Computed values

cubic GaAs (F-43m), (001)[110] shear loading, all other σij = 0 by r2SCAN meta-GGA → initial shear modulus 59 GPa
LiTaO3 (R3c), LiNbO3-type structure, in shear on (0001) along [2-1-10], other stresses relaxed by r2SCAN meta-GGA → initial shear modulus 99 GPa
cubic Mo (Im-3m), (112)[11-1] shear loading, all other σij = 0 by r2SCAN meta-GGA → initial shear modulus 135 GPa
trigonal SiO2 (P3_121), trigonal α-quartz lattice, (01-11)[-12-1-3] shear loading, other strains unconstrained by r2SCAN meta-GGA (remark: the indices depend on the axes' setting, which may be turned 180° about c from the usual one) → initial shear modulus 36 GPa
TiSi2 (Fddd), C54 structure, axes b < a < c, in shear on (011) along [0-11], other stresses relaxed by r2SCAN meta-GGA → initial shear modulus 141 GPa
hexagonal AlN (P6_3mc), B4 structure, fully relaxed (pure) shear in the (0001)[1-100] system by r2SCAN meta-GGA → initial shear modulus 124 GPa
hexagonal ZnO (P6_3mc), B4 structure, fully relaxed (pure) shear in the (10-11)[-12-10] system by r2SCAN meta-GGA → initial shear modulus 40 GPa
hexagonal TaN (P-6m2), structure type WC, shear plane (0001), shear direction [2-1-10], other σij = 0 by r2SCAN meta-GGA → initial shear modulus 251 GPa
Si3N4 (P63/m), β-Si3N4-type structure, in shear on (0001) along [-12-10], other stresses relaxed by r2SCAN meta-GGA → initial shear modulus 110 GPa